Computed values

crystal; symmetry; system; method; remark; result
rhombohedral PtGe64; R-3m; -; PBEsol; -; formation energy 0.02 eV per atom
(100) monoclinic Y4CI5 surface; C2/m; -; r2SCAN+rVV10; -; work function Φ 3.27 eV
tetragonal Pd2EuSi2; I4/mmm; -; r²SCAN; -; proportion of the equilibrium crystal habit covered by {001} faces 0.0 %
Ga4SnSb2Te; I-42m; interstitial Na; a hydrogen-like model (on r2SCAN+rVV10's band mass); a hydrogen-like estimate; "defect donor level below the conduction band edge 0.00 eV; depth of the defect's deepest level from the nearer band edge 0.00 eV"
(11-2) trigonal Pt2MgCaP2 surface; P-3m1; -; r²SCAN; -; work function Φ 3.86 eV
cubic SnCa6O8; Fm-3m; Sb substitutional on Ca; a hydrogen-like model (on r2SCAN's band mass); a hydrogen-like estimate; depth of the defect donor level from the conduction band edge (HSE06 hybrid functional) 0.05 eV
Bi2GeTe4; R3m; -; HSE06+D3; -; total magnetic moment per atom 0.00 μ_B/atom
VPd6Au; P4/mmm; -; r²SCAN; -; calculated electronic band gap 0.00 eV
(1-10) triclinic Rh7InBa8F40 surface; P-1; -; r²SCAN; -; surface energy σ 0.22 J/m²
Mg2Cd3TeS4; I-4m2; (100) surface; r²SCAN; -; surface energy σ 0.46 J/m²
orthorhombic GaZn2O2N; Cmc21; -; HSE06+D3; -; formation energy -1.23 eV per atom
monoclinic Ga2Fe2Y2C; C2/m; -; PBEsol; -; atomic volume 15.9 Å³/atom
Zr3TiN4; R-3m; (01-18) surface; the study of adsorption in HSE06+D4 (starting from r2SCAN's structures); -; HSE06-D4 E_ad of O -1.30 eV
Cu7GaAl4; C2/m; -; r²SCAN; -; calculated electronic band gap 0.00 eV
monoclinic VSc16Ca7Se32; C2/m; -; HSEsol; -; atomic volume 24.4 Å³/atom
(0001) hexagonal Bi3OTe3 surface; P63/m; -; r2SCAN+rVV10; -; surface energy σ 0.32 J/m²
MgGeTeO6; P42nm; -; r²SCAN; -; atomic volume 10.3 Å³/atom
hexagonal GaTa16C8As7; P-6m2; -; r²SCAN; -; atomic volume 14.2 Å³/atom
tetragonal Cu2Ce2As3O; P4/nmm; -; r²SCAN; -; "mass density 7.44 g/cm3; decomposition energy ΔE_d (compound minus competing phases) -2 meV per atom; crystal binding energy relative to isolated atoms 4.86 eV per atom; D(E_F) 0.97 per eV per atom"
KFeO2; Immm; neutral O vacancy, O-rich; r2SCAN+U; -; defect formation enthalpy ΔH_f 2.99 eV
fluorite-type Ga2Pt; Fm-3m; -; r²SCAN; -; "modulus of rigidity 24 GPa; E-modulus 69 GPa"
(105) ThCr2Si2-type Co2SrSi2 surface; -; no spin; r²SCAN; -; work function Φ 2.93 eV
Fe4AlSi3; P4/mmm; -; r²SCAN; -; bulk modulus 260 GPa
(0001) hexagonal SnAlZr4C2 surface; P-6m2; slab: large; RPBE; -; energy of hydrogen adsorption with the revised Perdew–Burke–Ernzerhof (RPBE) functional -1.30 eV